First-principles data

r2SCAN+rVV10 predicts that a c-HfO2 (111) slab in vacuum (Fm-3m, 5 cation layers) (bare, held to its symmetry) (remark: not checked against measurements; keeps its phase only while its symmetry is held; the k-mesh can miss a band edge) has a bulk-referenced electron affinity (average of the two surfaces) of 2.90 eV.

r2SCAN+rVV10 predicts that a free-standing (100) film of 8 cation layers cut from polar orthorhombic (Pca21) ZrO2 (polar axis c, bare) (remark: not checked against measurements; the k-mesh can miss a band edge) has a bulk-referenced electron affinity (average of the two surfaces) of 3.41 eV.